Simulation summary

| formula | case | theory | remark | result |
|---|---|---|---|---|
| Ge(100)-(2×1), with one OH and one H on each dimer, and every OH on the same side of the row, after replacing 2.3 OH per nm² by Cl | reaction OH(surface) + HCl(g) → Cl(surface) + H2O(g), 1.28 nm² cell | rev-vdW-DF2//r2SCAN+rVV10 | r2SCAN+rVV10 missed its lab check on metals | average ΔE of reaction over the coverage range from zero to the present coverage -0.60 eV; mean ΔE_rxn from 1.6 nm⁻² up to this coverage -0.55 eV |
| Br-substituted GaN(0001) (8.6 NH2 replaced per nm², top Ga initially 75% NH2-capped and 25% NH3-capped) | reaction NH2(surface) + HBr(g) → Br(surface) + NH3(g), 1.05 nm² cell | RPBE//r2SCAN+rVV10 | not checked against measurements; a rebuilt layer, which a real surface needn't reach; the polar slab has an unscreened field | average ΔE of reaction over the coverage range from zero to the present coverage -0.63 eV |
| F/Ag(111) with 20.8 F atoms nm⁻² adsorbed on the originally clean surface | reaction F(g) → F(surface), 0.86 nm² cell | rev-vdW-DF2//r2SCAN+rVV10 | r2SCAN+rVV10 missed its lab check; a rebuilt layer, which a real surface needn't reach | average ΔE of reaction over the coverage range from zero to the present coverage -3.41 eV |
| initially bare Au(111), after adsorbing 3.4 O per nm² | reaction O(g) → O(surface), 0.87 nm² cell | r2SCAN+rVV10 | this method missed its lab check; a rebuilt layer, which a real surface needn't reach | average ΔE of reaction over the coverage range from zero to the present coverage -2.97 eV |
| Br-covered InP(110) at a coverage of 8.2 Br atoms/nm², starting from the clean surface | reaction Br(g) → Br(surface), 1.47 nm² cell | HSE06//r2SCAN+rVV10 | r2SCAN+rVV10 missed its lab check on metals; a rebuilt layer, which a real surface needn't reach | average ΔE of reaction over the coverage range from zero to the present coverage -2.39 eV |
| 3.7 Cl/nm² adsorbed on the initially bare 4H-SiC (11-20) surface | reaction 1/2 Cl2(g) → Cl(surface), 1.07 nm² cell | rev-vdW-DF2//r2SCAN+rVV10 | r2SCAN+rVV10 missed its lab check on metals | average ΔE of reaction over the coverage range from zero to the present coverage -2.16 eV; mean ΔE_rxn from 1.9 nm⁻² up to this coverage -2.14 eV |
| initially bare Nb(110), after adsorbing 13.0 O per nm² | reaction H2O(g) → O(surface) + H2(g), 0.92 nm² cell | r2SCAN+rVV10 | this method missed its lab check | average ΔE of reaction over the coverage range from zero to the present coverage -2.34 eV |
| α-quartz SiO2(10-10) with 7.6 vicinal silanols per nm², after adsorbing 1.5 HCl per nm² | reaction HCl(g) → HCl(surface, split or whole), 1.31 nm² cell | r2SCAN+rVV10 | not checked against measurements | average ΔE of reaction over the coverage range from zero to the present coverage -0.43 eV; mean ΔE_rxn from 0.8 nm⁻² up to this coverage -0.46 eV |
| F/Rh(100) with 0.9 F atoms nm⁻² adsorbed on the originally clean surface | reaction HF(g) → F(surface) + 1/2 H2(g), 1.15 nm² cell | RPBE//r2SCAN+rVV10 | r2SCAN+rVV10 missed its lab check | average ΔE of reaction over the coverage range from zero to the present coverage 0.20 eV |
| diamond(111), with one H on each top C atom, after adsorbing 4.6 H per nm² | reaction H(g) → H(surface), 0.88 nm² cell | r2SCAN+rVV10 | this method missed its lab check on metals; a rebuilt layer, which a real surface needn't reach | average ΔE of reaction over the coverage range from zero to the present coverage -1.55 eV |